Calculated properties

Formula & Symmetry & Case & Theory & Remark & Result \\
\hline
amorphous SiO2 with 4.1 OH per nm² & - & reaction O-H* + SiMe(OMe)3 → O-SiMe(OMe)2* + MeOH (first ligand exchange), 1.45 nm² cell & r²SCAN+rVV10 & one patch of a glass that a learned potential made & slab HOMO energy vs. vacuum before reaction -8.14 eV; E_LUMO − E_vac of the slab before reaction -1.94 eV; change in the supercell dipole moment along the outward surface normal from the pre-reaction surface to the TS 0.24 e Å \\
β-Si3N4(0001) with 6.0 NH2 and 6.0 NH per nm² & - & etch step (*N)2SiF2 + HCOOH(g) → (*N)SiF2(OCHO) + *NH (HCOOH breaking the Si-N back bond; once the site has reacted with 1 HF; the site also has a dative bond to *NH2), 1.50 nm² cell & r²SCAN+rVV10 & this method missed its lab check on barriers & activation barrier relative to the adsorbed reactants 3.24 eV; transition-state energy minus the sum of the isolated reactant energies 2.37 eV \\
silicon vacancy close to the Si(001)/Si4O5N2 interface & - & d = 5.0 Å into Si from interface 2, 4 bonded Si neighbours & TASK & one site in one model; one charge is only metastable; the defect moves or rebonds away from this site; the carrier is trapped on other atoms nearby; the same calculation in HSE06 missed its lab check & E(-1/-2) − E_V, with E_V of Si 1.28 eV \\
non-crystalline Al2O3 with 7.2 surface OH groups per square nanometer & - & reaction O-H* + GaMe3 → O-GaMe2* + CH4 (GaMe3 = trimethylgallium) at a full inhibitor layer of aniline (bound by aniline + OH* → C6H6N* + H2O; 4.5 per nm²), less one molecule per cell,, supercell area 1.11 nm², p_gas = 10 Pa & transition-state theory on r²SCAN+rVV10 & not checked against measurements; a higher saddle may lie on the way; one patch of a glass that a learned potential made; the slab has a lower form; with estimated vibrations & log10(net TOF / s⁻¹) at 150 °C, without competing reactions -7.3; log10(net TOF / s⁻¹) at 250 °C, without competing reactions -6.6; log10(net TOF / s⁻¹) at 350 °C, without competing reactions -6.1 \\
EtNH2 adsorbed on Ru(0001), with a quarter layer of O in hcp hollows (2×2) & - & not dissociated, surface concentration 0.99E14 cm-2 & r²SCAN+rVV10 & - & net Bader charge of the adsorbate 0.17 e; ΔWF on adsorption -1.03 eV \\
C & Fd-3m & in tension along [110], other stresses relaxed & r2SCAN meta-GGA & not checked against measurements; in r2SCAN an instability sets in before the peak & critical engineering strain ε_c at peak tensile stress 25 % \\
polar orthorhombic (Pca21) Hf0.5Zr0.5O2 with Al on 6.25% of the cation sites and compensating vacancies on 1.56% of the O sites & - & (001)-oriented film at +1% biaxial strain, single Hf15Zr15Al2O63 special quasirandom structure & DFT-LDA & not checked against measurements & orientationally averaged static dielectric constant, clamped cell 26.4; static dielectric constant perpendicular to the film plane at constant strain 30.8; one third of the trace of the optical dielectric tensor 5.21; static dielectric constant along the long a axis at fixed strain 21.2; constant-strain static dielectric constant, b-axis component 27.1; κ along the polar axis c (static, fixed strain) 30.8 \\
the asymmetric 26.5° grain boundary (7 -12 4)/(-13 -6 2) (Σ19) in fcc Ir & - & - & PBEsol + Landauer transport & the same calculation in r2SCAN missed its lab check & specific resistance (resistance × area) 0.596 fΩ m²; mean electron reflectivity seen from the (7 -12 4) grain 54.6 %; mean electron reflectivity seen from the (-13 -6 2) grain 55.2 %; Landauer conductance per unit cross-sectional area 0.9207 ×10¹⁵ S/m² \\